clean Ir(111), Ti atom (bonded to 4 O) of intact adsorbed Ti(OiPr)4, coverage 0.63 per nm² by r²SCAN+rVV10 -> minimum bond distance r_min(Ti–O) 1.79 Å, largest bonded Ti–O distance 1.87 Å, height above the topmost non-hydrogen atom of the adsorbate-free surface 2.6 Å
bare TiO2 anatase (101) surface, surface Ti atom (bonded to 5 O, and to O of the adsorbate; 0.9 Å below the adsorbate-free surface's top heavy atom; one of 2 alike) beside intact adsorbed Mo(CO)6, coverage 0.86 per nm² by r²SCAN+rVV10 -> minimum bond distance r_min(Ti–O) 1.78 Å, largest bonded Ti–O distance 2.03 Å, Ti–O bond length to the adsorbate 2.58 Å